First-principles data

[PET-MAD (a learned potential)] H hopping along Si⁰-Si²⁺-O at a Si(001)/SiO2 interface, model B (entry 20: Si-Si 2.36 Å, Si-O-Si 142°) with charge +1: formation energy ΔEf w.r.t. the atom in c-Si and a host carrying the same net charge = -0.412 eV, reaction energy of the hop = 0.322 eV, migration energy barrier = 1.65 eV
[the mean of r2SCAN and BEEF-vdW] O on Cu(111) under +5% strain: adsorption energy of atomic oxygen at 1/4 monolayer coverage = -1.78 eV, work function change at 1/4 ML = 1 eV, ν⊥(O) at 1/4 ML = 400 cm^-1, energy to exchange the top two layers with adsorbed oxygen = 0.00 eV/atom